First-principles data

GeMoSi (space group P4/nmm, no. 129) was studied in GGA-PBEsol (remark: without LO-TO splitting), where its maximum zone-center phonon frequency (no LO-TO splitting) equals 492 1/cm.
Al3MnSi2Zr3 (space group P-62m, no. 189) was studied in SevenNet-l3i5 (machine-learned potential) (remark: without LO-TO splitting), where its maximum zone-center phonon frequency (no LO-TO splitting) equals 346 1/cm.
Within GGA-PBEsol, Cs2Se4Sn2Sr (space group C2/m, no. 12) (remark: without LO-TO splitting) is found to have a maximum zone-center phonon frequency (no LO-TO splitting) of 200 1/cm.
Within PET-OMAD-S (machine-learned potential), NbPd2Pt4 (space group C2/m, no. 12) (remark: without LO-TO splitting) is found to have a maximum zone-center phonon frequency (no LO-TO splitting) of 197 1/cm.
Si2Ti2W (space group P4/mbm, no. 127) was studied in GGA-PBEsol (remark: without LO-TO splitting), where its maximum zone-center phonon frequency (no LO-TO splitting) equals 495 1/cm.
Within PET-OMAD-S (machine-learned potential), Ca2Pd2Cu (space group Immm) (remark: without LO-TO splitting) is found to have a maximum zone-center phonon frequency (no LO-TO splitting) of 225 1/cm.
Within PET-OMat-S (machine-learned potential), In6Ti5 (space group Immm, no. 71) (remark: without LO-TO splitting) is found to have a maximum zone-center phonon frequency (no LO-TO splitting) of 231 1/cm.
Ni8Si2Zn (space group Immm, no. 71) was studied in MACE-MPA-0 (machine-learned potential) (remark: without LO-TO splitting), where its maximum zone-center phonon frequency (no LO-TO splitting) equals 355 1/cm.
MgScPd4Sn2 (space group R-3m) was studied in PET-OMat-S (machine-learned potential) (remark: without LO-TO splitting), where its maximum zone-center phonon frequency (no LO-TO splitting) equals 235 1/cm.
Mg3Pd4Al2 (space group P-3m1) was studied in EAM (force field) (remark: without LO-TO splitting), where its maximum zone-center phonon frequency (no LO-TO splitting) equals 364 1/cm.
Sc4Pt2Ag (space group R-3m) was studied in GGA-PBEsol (remark: without LO-TO splitting), where its maximum zone-center phonon frequency (no LO-TO splitting) equals 251 1/cm.
Within GGA-PBEsol, Cu3MgZn2 (space group P6_3/mmc, no. 194) (remark: without LO-TO splitting) is found to have a maximum zone-center phonon frequency (no LO-TO splitting) of 283 1/cm.
CN3Ta4 (space group P-6m2, no. 187) was studied in PET-MAD-S 1.6 (machine-learned potential) (remark: without LO-TO splitting), where its maximum zone-center phonon frequency (no LO-TO splitting) equals 847 1/cm.
Cl5Cs4Tl (space group I4, no. 79) was studied in GGA-PBEsol (remark: without LO-TO splitting), where its maximum zone-center phonon frequency (no LO-TO splitting) equals 124 1/cm.
Within GGA-PBEsol, InZnZr4 (space group C2/m, no. 12) (remark: without LO-TO splitting) is found to have a maximum zone-center phonon frequency (no LO-TO splitting) of 206 1/cm.
Within SevenNet-l3i5 (machine-learned potential), YNi4GaAl2 (space group R-3m) (remark: without LO-TO splitting) is found to have a maximum zone-center phonon frequency (no LO-TO splitting) of 317 1/cm.
AgCu2Y3 (space group P4/mmm, no. 123) was studied in GGA-PBEsol (remark: without LO-TO splitting), where its maximum zone-center phonon frequency (no LO-TO splitting) equals 161 1/cm.
Within MACE-MPA-0 (machine-learned potential), Y2PdGe (space group Amm2) (remark: without LO-TO splitting) is found to have a maximum zone-center phonon frequency (no LO-TO splitting) of 173 1/cm.
Within GGA-PBEsol, Sr2MgPt2Sn3 (space group Cm) (remark: without LO-TO splitting) is found to have a maximum zone-center phonon frequency (no LO-TO splitting) of 266 1/cm.
Within PET-OMat-S (machine-learned potential), AgAl3NiPt (space group P3m1, no. 156) (remark: without LO-TO splitting) is found to have a maximum zone-center phonon frequency (no LO-TO splitting) of 343 1/cm.
AlNbTi (space group P6_3/mmc, no. 194) was studied in MACE-MPA-0 (machine-learned potential) (remark: without LO-TO splitting), where its maximum zone-center phonon frequency (no LO-TO splitting) equals 348 1/cm.
Pd3Pt4Sb (space group I4/mmm, no. 139) was studied in GGA-PBEsol (remark: without LO-TO splitting), where its maximum zone-center phonon frequency (no LO-TO splitting) equals 205 1/cm.
CoAuCu4Sn6 (space group P-3m1) was studied in MACE-MPA-0 (machine-learned potential) (remark: without LO-TO splitting), where its maximum zone-center phonon frequency (no LO-TO splitting) equals 205 1/cm.
Al5CoCu4 (space group C2/m, no. 12) was studied in GGA-PBEsol (remark: without LO-TO splitting), where its maximum zone-center phonon frequency (no LO-TO splitting) equals 384 1/cm.